Computed values

2H-MoS2 (P63/mmc) with Fe on 4.17% of the Mo sites (7.7×10²⁰ cm⁻³), bulk layered crystal, periodic array of neutral dopants, at the undoped r2SCAN+rVV10 lattice, site symmetry mm2, no spin-orbit coupling by TASK on r2SCAN+rVV10 geometries (remark: not checked against measurements; another form is close in energy, and other methods may prefer it) => theoretical mean energy of the second-lowest minority-spin impurity band in the gap above the valence band edge 1.07 eV, theoretical bottom of the second-lowest minority-spin impurity band in the gap above the valence band edge 0.98 eV, theoretical upper band edge of the second-lowest minority-spin defect band in the gap, relative to the valence band top 1.11 eV, filling of the second-lowest minority-spin impurity band in the gap 0.0 %, on-site Fe weight of the second-lowest spin-minority impurity band within the band gap 52 %, projection of the second-lowest minority-spin in-gap impurity band onto the atoms adjacent to Fe 9.0 %